{"compound": "amorphous InGaZnO4 of low density (4.75 g/cm³)", "system": "Zn atom (bonded to 4 O; 3.40 Å from the defect) at an O vacancy (charge 0; the missing O was bonded to 3 In; nearest metals In at 1.7 Å, In at 1.9 Å, In at 2.0 Å, Zn at 3.1 Å and Zn at 3.4 Å)", "method": "LAK on r2SCAN geometries", "remark": "such values missed their lab check; a learned potential made the glass", "quadrupole coupling C_Q of ⁶⁷Zn [MHz]": -40.5}